First-principles data

When a (110) slab of Pt5Cu [C2/m] (t_film = 10.7 Å) is calculated with vdW-DF3-opt1 (remark: doubtful: it includes the strain energy of another functional's geometry), the surface energy σ is 2.20 J/m2. We ran HSE06 on a neutral vacant Au site (site 2 of 2) in PdAu6Sn [P-6m2] (24-atom supercell, referenced to the pure elements) (remark: doubtful: it includes the strain energy of another functional's geometry) and found that its ΔEf is 0.54 eV. We ran r2SCAN on a neutral vacant O site (next to 1 Cd and 3 Zn) in CdZn5O6 [C222] (24-atom supercell, referenced to the pure elements) and found that its ΔEf is 3.52 eV. We ran HSE06+D3(BJ) on substitutional Cl on the S site (site 7 of 7) in Sn2Pt2S7Se [Pm] (substituted fraction x = 1/14) and found that its calculated largest energy gap near the Fermi level is 1.107 eV, its calculated energy gap between occupied and unoccupied states is 1.107 eV, its net μ_spin per cell is 1 μB and its max. atomic spin moment ms is 0.412 μB. When Pb substituting for Ba in BaSr3O4 [Cmmm] (1 in 4) is calculated with BEEF-vdW, the substitution energy is 2.83 eV. We ran r2SCAN+D4 on substitutional Ga on the Si site (site 2 of 3) in SiO2 (silicon(IV) oxide) [C2/m] (substituted fraction x = 1/12) and found that its net μ_spin per cell is 1 μB and its max. atomic spin moment ms is 0.195 μB. When a (010) slab of InSn3Bi [P2_1/m] (t_film = 6.0 Å) is calculated with HISS+SOC, the calculated bandgap energy is 0.00 eV. When Fe2Al [I4_1/amd] is calculated with HSE06, the D(E) averaged from about 0.4 eV below to about 0.4 eV above EF is 0.321 states/eV per atom, the degree of spin polarisation around EF is -22.36 % and the max. atomic spin moment ms is 2.885 μB.